DFT results

Calculations on the reaction Ru(C2H5)Cp(CO)2* → RuCp(CO)2* + C2H5* on Ru(0001) precovered with 3.8 NH per nm² (1.59 nm² cell) with rev-vdW-DF2 yield a stretched Ru-C bond length in the TS geometry (bond breaking) of 2.55 Å, a magnitude of the imaginary vibrational wavenumber at the saddle point, slab kept rigid of 272 cm-1, a net Bader charge of the adsorbate at the transition state of -0.96 e and a ZPE(TS) − ZPE(reactant state) of -0.11 eV. With HSE06 ΔSCF on r2SCAN+rVV10 geometries, we obtain for a C atom (bonded to H, 2 C and Ru, and to Zr of the surface) of intact adsorbed Ru(EtCp)2 on bare monoclinic ZrO2(-111) (coverage 0.75 per nm²) (remark: not checked against measurements) a core-level C 1s binding-energy shift (relative to C bonded to H, 2 C and Ru in gaseous Ru(EtCp)2, 1.43, 1.43 and 2.18 Å from its heavy neighbours) of -0.04 eV. Calculations on the reaction O-H* + HfCl4 → O-HfCl3* + HCl on TiN(111) capped by 1 ML O in the next-layer N positions, with one in three O bearing H (0.93 nm² cell, gas at 10 Pa) with transition-state theory on rev-vdW-DF2//r2SCAN+rVV10 (remark: this method missed its lab check on sticking probabilities; a higher saddle may lie on the way; includes a surface proton's move; other bonds change too) yield a log10(r_net / s⁻¹) per site at 150 °C, competing reactions neglected of 4.2, a log10(r_net / s⁻¹) per site at 250 °C, competing reactions neglected of 4.1, a log10(r_net / s⁻¹) per site at 350 °C, competing reactions neglected of 4.1 and a log10(r_net / s⁻¹) per site at 450 °C, competing reactions neglected of 4.0. Calculations on nitrogen at the coincidence-lattice interface of molybdenum (110) with the oxygen-terminated (0001) face of α-quartz SiO2 (one solute atom per 1.19 nm², matched at 17:6 surface cells, rotated by 4.7°, SiO2 strained by -0.9% and -4.3%) with r2SCAN (remark: not checked against measurements; an idealized interface, with no sites tried inside the SiO2; the partner has distorted; the conductor would break within itself first; the fracture surfaces are metastable; the bare oxygen-rich face may have a lower form) yield a surface segregation energy of an interstitial solute from bulk Mo onto the Mo fracture surface (< 0 when bound) of -3.05 eV. Calculations on the O atom (of those within 4 Å) whose 1s level changes most at an O vacancy holding one H (charge -1; with two electrons trapped on metals) in underdense amorphous InGaZnO4 of density 4.75 g/cm³ with HSE06 on r2SCAN geometries (remark: such values missed their lab check; a learned potential made the glass; some sites may ionize in a larger cell; some sites aren't minima in HSE06; some sites include a lasting rearrangement of the glass; most sites are probably less stable than at charge +1) yield a ¹⁷O C_Q magnitude (mean of 24 sites) of 4.40 MHz, a 24-site minimum of the magnitude of C_Q = eQV_zz/h for O-17 of 2.08 MHz, a largest absolute ¹⁷O NQCC (C_Q) of 24 oxygen sites of 6.87 MHz, a spread (1 s.d.) in the absolute value of the nuclear quadrupole coupling constant C_Q of ¹⁷O among 24 sites of 1.36 MHz, a ¹⁷O C_Q magnitude (mean of the 3 sites with 1 Ga and 2 Zn neighbors) of 5.05 MHz and a ¹⁷O C_Q magnitude (mean of the 3 sites with 2 In and 1 Zn neighbors) of 5.17 MHz. With r2SCAN + a Boltzmann size-effect model, we obtain for MgZn2-type LuOs2 ((10-11) top surface, current in that plane and perpendicular to [-12-10], single crystal with fully diffuse surfaces) (remark: not checked against measurements; its bulk resistivity comes from a calculation that missed its lab check; the mean free path is too short for Boltzmann transport to be reliable) an electrical resistivity at T = 295 K for a square cross-section interconnect line with 5 nm width of 78.4 μΩ cm, an electrical resistivity at T = 295 K for a square cross-section interconnect line with 10 nm width of 70.3 μΩ cm and an electrical resistivity at T = 295 K for a square cross-section interconnect line with 20 nm width of 66.3 μΩ cm. Calculations on the As–N complex (As_Si–N_O) in alpha-quartz SiO2 (#154) (charge +1, spin 1/2, about C1 symmetry, nucleus: N with 1 As at 1.76 Å and 1 Si at 1.76 Å, part of the defect and with the most spin) with r2SCAN on HSE06 geometries yield a ¹⁴N quadrupole coupling constant e²qQ/h of -5.19 MHz and a site spin magnetisation (Voronoi-cell integration) of 0.860 electrons. With r2SCAN, we obtain for the vacancy–H complex (V_C–H_i) in 4H-SiC (4H polytype, charge +1, Cs symmetry) (remark: may depend on the cell's size and k-points) a smallest bond length r(H–Si) at the defect centre of 1.569 Å and a total spin magnetic moment of 0 μ_B. With HSE06, we obtain for a Pt interstitial in beta-Ga2O3 (in the lowest form on its migration path) (remark: not checked against measurements) a relaxation volume in charge state 0 of 18.7 Å3. With PBEsol, we obtain for the clean distorted cubic TaN(100) surface with an adsorbed Ru_6 cluster (lowest heaped or upright form) (remark: a soft, vacancy-free slab, unlike the real crystal) a shortest Ru-Ru distance in the cluster of 2.43 Å, a nearest-neighbor distance to a surface N atom of 1.97 Å, a cluster charge by Bader (QTAIM) partitioning of -1.15 e, a sum of the Hirshfeld spin moments of the cluster atoms of 0.0 μ_B and a cluster–substrate binding energy excluding the relaxation of the detached cluster (positive = bound) of 16.52 eV. With HSE06, we obtain for the Zn–H complex (Zn_Al–H_i) in w-AlN (in its lowest form at each charge) (remark: the pair may not be bound; not checked against measurements) a shift of the defect formation energy on -1.5% hydrostatic volume change, q = -2, Fermi level pinned at the valence band maximum of 168 meV, a shift of the defect formation energy on +1.5% hydrostatic volume change, q = -2, Fermi level pinned at the valence band maximum of -170 meV, a change in defect formation energy at -2% biaxial strain in the (001) plane for charge state -2, with the Fermi level at the VBM of 576 meV, a change in defect formation energy at +2% biaxial strain in the (001) plane for charge state -2, with the Fermi level at the VBM of -640 meV, an E_form(ε = -1%) − E_form(ε = 0), uniaxial σ ∥ [100], q = -2, EF = EV, lowest-energy orientation of 113 meV and an E_form(ε = +1%) − E_form(ε = 0), uniaxial σ ∥ [100], q = -2, EF = EV, lowest-energy orientation of -118 meV. Calculations on bis(cyclopentadienyl)ruthenium adsorbed on a-TiO2 slab with 4.1 surface OH per nm² (1.46 nm² cell) with transition-state theory on r2SCAN+rVV10 (remark: not checked against measurements; one patch of a glass that a learned potential made) yield a kB T² d ln k_des/dT for molecular desorption at 250 °C of 0.94 eV, a log10 of the frequency factor for molecular desorption in s⁻¹ at 250 °C of 16.4, a log10 of the first-order rate constant for molecular desorption in s⁻¹ at 150 °C of 5.2, a log10 of the first-order rate constant for molecular desorption in s⁻¹ at 250 °C of 7.4, a log10 of the first-order rate constant for molecular desorption in s⁻¹ at 350 °C of 8.8 and a log10 of the first-order rate constant for molecular desorption in s⁻¹ at 450 °C of 9.8. Calculations on RuSi(110) (CsCl type, Ru/Si-terminated): cyclo[C(CHCH2)CHCHCHCH]* → cyclo[C(CCH2)CHCHCHCH]* + H* with harmonic transition-state theory on r2SCAN+rVV10//rev-vdW-DF2 (remark: the same calculation in rev-vdW-DF2 missed its lab check on barriers; the barrier may be too low, as DFT didn't follow the whole path) yield a 200 °C forward rate constant, log10(k/s⁻¹) of 0.6, a 300 °C forward rate constant, log10(k/s⁻¹) of 2.8, a 400 °C forward rate constant, log10(k/s⁻¹) of 4.4 and a log10(k_rev/s⁻¹) at 300 °C, per site at unit coverages of 5.0. With r2SCAN on PBEsol geometries, we obtain for randomly distributed Ni_Al substitutional defects in Ni2Al3 (#164) (6.0 per 100 lattice sites, or 10% of the Al sites) an approximate percentage of the projected density of states at EF on Al atoms of 10 % and an approximate percentage of the projected density of states at EF on Ni atoms of 90 %. With r2SCAN+rVV10, we obtain for InSe monolayer, free-standing, with one top-side Se point vacancy and one Mo atom (remark: this method missed its lab check; the highest hop lies on one face, not in the crossing) an energy at the penetration transition state, referenced to the free atom of -1.33 eV, an energy at the through-sheet saddle point with respect to bulk molybdenum of 4.66 eV and an energy of the penetration transition state referenced to the adatom on the pristine sheet of -0.45 eV. Calculations on a Zn atom (bonded to 4 O; 2.28 Å from the defect) at interstitial H (charge -1; as H on metal; nearest metals Zn at 1.6 Å, Ga at 1.9 Å, Zn at 2.3 Å, Ga at 2.8 Å and Ga at 3.0 Å) in amorphous In-Ga-Zn-O (In:Ga:Zn = 2:3:1) with r2SCAN (remark: such values missed their lab check; a learned potential made the glass; usually not the lowest form at this charge) yield a C_Q(⁶⁷Zn) of 26.4 MHz and an asymmetry ηQ of the quadrupole coupling tensor of 0.60. With CCSD(T)//ωB97X-D3(BJ), we obtain for the gas-phase dissociation SiMeF → SiMe + F (remark: not checked against measurements) a ΔE_diss(0 K) of 6.32 eV. Calculations on the elementary step MoOF4* + Al* → MoOF3* + AlF* on Mo(110) with r2SCAN+rVV10//rev-vdW-DF2 (remark: the same calculation in rev-vdW-DF2 missed its lab check) yield an energy barrier measured from the isolated adsorbed reactants of 0.26 eV. With PBEsol on HSE06 geometries, we obtain for the Au–C complex (Au_Si–C_i) in diamond cubic Si (#227) (charge 0, spin 3/2, about Cs symmetry, nucleus: Si with 4 Si at 2.34 to 2.36 Å, 3.2 Å from the atom with the most spin, mean of 2 alike) (remark: a state with opposed spins is lower; the ground state is unsure; not a gapped ground state in this method; the isotropic part lacks core polarization) an isotropic ²⁹Si hyperfine parameter A_iso of -10.5 MHz and a ²⁹Si anisotropic hyperfine parameter b (with A∥ = a + 2b) of -1.41 MHz. With PBE0-D3(BJ), we obtain for the gas-phase reaction Ti(C5Me5)(NMe2)3 → Ti(C5Me5)H(NMe2)2 + MeN=CH2 an absolute wavenumber of the transition state's imaginary normal mode of 148 cm-1, a TS C-H bond distance (cleaving bond) of 1.979 Å, a TS Ti-N bond distance (cleaving bond) of 2.717 Å and an internuclear distance of the partially formed Ti-H bond in the activated complex of 1.729 Å. Calculations on the etch step *NbCl2 + *Cl → NbCl3(g) (the Nb is an adatom, and takes Cl from the terrace) on Nb(110) with 3.3 Cl/nm² on the terrace (1.23 nm² cell) with rev-vdW-DF2//r2SCAN+rVV10 (remark: not checked against measurements; the open-shell product is less sure) yield a net reaction energy after product desorption of 5.31 eV, an energy of the desorbed gaseous product relative to its adsorbed state of 4.86 eV and a product desorption energy, starting from its lowest-energy adsorption mode found of 5.08 eV. Calculations on randomly distributed B_N substitutional defects in Ta2N (#164) (3.0 per 100 lattice sites, or 9% of the N sites) with PBEsol yield a N(EF) of 0.37 states/(eV atom). With r2SCAN on HSE06 geometries, we obtain for an Y vacancy in cubic Y2O3 (charge 0, spin 1/2, on the Y site with 6 O at a mean 2.28 Å, about C2 symmetry, nucleus: Y with 6 O at 2.16 to 2.57 Å, 2.57 Å from the atom with the most spin, mean of 2 alike) a site spin magnetisation (Voronoi-cell integration) of -0.001 electrons. Calculations on the CsCl-type NiAl(110) / 4 atomic planes of bcc W(110) / CsCl-type NiAl(110) junction (listed from the bottom up, matched at 4:6:4 surface cells, strained by up to 2.9%, each crystal's close-packed rows turned from the last one's by 16° then 16°) with r2SCAN (remark: an idealized interface) yield an interlayer spacing (between the lower NiAl and the W) of 2.27 Å, a minimum interatomic distance d_min(Al–W) from the lower NiAl slab to the W layer of 2.69 Å and a minimum interatomic distance d_min(Ni–W) from the lower NiAl slab to the W layer of 2.58 Å. Calculations on Al-substituting Mn at the [001] symmetric tilt Σ5 (310) grain boundary in CsCl-type RuAl (substituting on the most compressed Al site, one solute atom per 0.84 nm²) with r2SCAN (remark: not checked against measurements) yield an energy change on moving the solute from a substitutional site in bulk RuAl to the segregation site of 0.44 eV. Calculations on the gas-phase reaction Ru(CO)5 → Ru(CO)4 + CO with ωB97M-V//PBE0-D3(BJ) (remark: this method missed its lab check) yield a bond dissociation enthalpy, ΔH_298 of 127.0 kJ/mol, a Gibbs free energy change of the reaction at 298 K and 1 bar of 78 kJ/mol, a Gibbs free energy change of the reaction at 500 K and 1 bar of 44 kJ/mol and a Gibbs free energy change of the reaction at 700 K and 1 bar of 11 kJ/mol. Calculations on a cluster of 2 platinum atoms on an octahedrally coordinated (1T) SnS2 monolayer (lowest form found, including any reaction with the surface) with PBEsol (remark: the same calculation in r2SCAN+rVV10 missed its lab check; it reacts with the surface, and a lower structure may well be missing; the program warned about an electronic state) yield an Eb = (E_slab + n E_atom − E_cluster/slab)/n of 5.84 eV. With r2SCAN, we obtain for Ru substitution for Si at the (110) TB in MnP-type NiSi (substituting on the most open Si site, one solute atom per 0.68 nm²) (remark: not checked against measurements) an energy change on moving the solute from a substitutional site in bulk NiSi to the segregation site of -0.50 eV. With PBEsol (partly with r2SCAN force constants) + T-matrix and Boltzmann transport, we obtain for a substitutional Hf impurity at the Ge site in rutile GeO2 (neutral, 1e20 defects/cm³, 300 K, relaxation-time approximation) (remark: the same calculation in r2SCAN missed its lab check) a phonon frequency at 50% cumulative lattice thermal conductivity of 4.2 THz and a Λph at 50% cumulative κph of 37 nm. With rev-vdW-DF2//r2SCAN+rVV10, we obtain for NH3 adsorbed on bare InAs(110) (coverage 0.64 per nm², intact) (remark: the same calculation in r2SCAN+rVV10 missed its lab check) an adsorption energy E_ads (negative = exothermic) of -0.99 eV. With r2SCAN+rVV10, we obtain for the reaction N2H4 → NHNH2* + H* (dissociative adsorption) on bare W(110) facet (1.13 nm² cell) a q_Bader of the reacting W atom at the TS of -0.01 e, a q_Bader of the reacting N atom at the TS of -0.80 e and a q_Bader of the reacting H atom at the TS of 0.08 e. With r2SCAN-D4/SMD//B3LYP-D4, we obtain for the aqueous cleavage of the In-As bond of In(OH)2(H2O)-AsH2 (a cluster model of InAs) by H2SO4 (3 further explicit waters, etchant at 1 mol/L, its parts already together, a path on which the metal first binds the new group) (remark: this method missed its lab check; no saddle was found, so a constrained structure stands in for it; includes the metal's uptake of water; the metal may hold too few waters) a free energy of the In–As bond-breaking transition state TS4 relative to the isolated reactants at 25 °C of -7.7 kJ/mol.